crystal, space group, system, theory, remark, result, experiment
EuI2, Pnma, -, r2SCAN+rVV10, -, calculated direct band gap 1.23 eV, -
copper hafnium oxide (Cu4Hf3O8), "R-3m, no. 166", -, r2SCAN meta-GGA, -, calculated density 7.30 g/cm³; energy above the convex hull of competing phases 191 meV per atom; atomisation energy per atom 6.12 eV/atom, -
potassium chloroplatinite, "P4/mmm, no. 123", -, r2SCAN meta-GGA, -, ΔEf -1.58 eV/atom, formation enthalpy -254.7 kcal/mol (298 K)
barium zirconium titanium sulfide (Ba2ZrTiS6), "P3m1, no. 156", -, r2SCAN+rVV10, -, calculated density 4.17 g/cm³; energy above the convex hull of competing phases 48 meV per atom; atomisation energy per atom 5.40 eV/atom, -
TiTaFeB2, Cmmm, -, r2SCAN meta-GGA, -, calculated density 9.43 g/cm³; atomisation energy per atom 6.66 eV/atom; N(EF) 0.454 per eV per atom, -
Ce2Ir5B2, R-3m, -, DFT (PBE), -, magnetic moment 0.00 μB/atom, -
uranium tantalum nitride (UTa4N5), "P63/mmc, no. 194", -, r2SCAN meta-GGA, the magnetic order is undecided, max. atomic moment 1.28 μB; saturation magnetic polarisation Js 0.20 T; spin polarization ratio at the Fermi energy (absolute value) 46 %; E(lowest non-FM order) − E(FM) 0.3 meV per magnetic atom, -
CsSbTe2, "R-3m, no. 166", -, r2SCAN+rVV10, -, calculated density 5.45 g/cm³; atomisation energy per atom 2.77 eV/atom, -
lithium titanium chloride (Li3Ti3Cl14), "P1, no. 1", -, r2SCAN+rVV10, -, cell volume per atom 23.8 Å3/atom, -
platinum tin silicide (Pt2SnSi), "P21/m, no. 11", -, r2SCAN meta-GGA, -, ΔEf -0.60 eV/atom, -
Be4OF6, Pmn21, -, r2SCAN+rVV10, -, cell volume per atom 9.9 Å3/atom, -
cesium sodium antimonide (Cs2NaSb), "F-43m, no. 216", -, r2SCAN meta-GGA, -, cell volume per atom 41.1 Å3/atom, -
Be11SiB2C4, "P3m1, no. 156", -, r2SCAN+rVV10, -, ΔEf -0.17 eV/atom, -
1T-SnSe2, P-3m1, -, r2SCAN+rVV10, -, calculated density 5.80 g/cm³; energy above the convex hull of competing phases -64 meV per atom; atomisation energy per atom 3.37 eV/atom, "density 6.01 g/cm³ (trigonal), cohesive energy 3.03 eV per atom (heats of formation)"
LiScSi2O6, "Pbcn, no. 60", -, DD-r2SCANH, -, calculated VBM–CBM gap 9.16 eV, -
potassium chromium telluride (KCrTe2), "R-3m, no. 166", -, r2SCAN+rVV10, -, ΔEf -0.81 eV/atom, -
Fe-Os compound Fe2Os, "P-3m1, no. 164", -, r2SCAN meta-GGA, -, cell volume per atom 12.7 Å3/atom, -
Y-Cu-Sn compound YCuSn, "P63mc, no. 186", (10-13) slab, r2SCAN meta-GGA, -, γ_surf 1.34 J/m², -
strontium tin nitride (SrSnN2), "R-3m, no. 166", -, HSE06 hybrid DFT, -, calculated direct band gap 2.29 eV; calculated density 6.83 g/cm³; energy above the convex hull of competing phases 149 meV per atom, -
silver bismuth niobium oxide (Ag2BiNbO6), "R3, no. 146", -, r2SCAN meta-GGA, -, calculated density 7.22 g/cm³; energy above the convex hull of competing phases 118 meV per atom; atomisation energy per atom 4.48 eV/atom, -
Rb2ThBr6, I4/m, -, r2SCAN+rVV10, -, ΔEf -2.02 eV/atom, -
Na2(N3)I, "P21/c, no. 14", element: N, "PET-MAD, harmonic (on a structure that the potential relaxed and DFT didn't)", -, "frequency of the softest zone-centre optic mode with a machine-learning interatomic potential (negative when imaginary) 40 1/cm; maximum phonon frequency at Γ from a machine-learned interatomic potential (no NAC) 2153 1/cm; lowest cell-doubling zone-boundary phonon frequency (MLIP, imaginary modes shown as negative) 31 1/cm; most negative phonon frequency (MLIP, 0 if no imaginary modes) 0 1/cm; maximum phonon frequency (machine-learning potential) 2206 1/cm; average phonon frequency from a machine-learning interatomic potential 373 1/cm", -
CmVO4, I41/amd, element: Li, r2SCAN meta-GGA, -, calculated electronic band gap with the voids filled by Li atoms 0.82 eV, -
calcium nickel antimonide (CaNiSb), "F-43m, no. 216", -, r2SCAN meta-GGA, -, ΔEf -0.59 eV/atom, -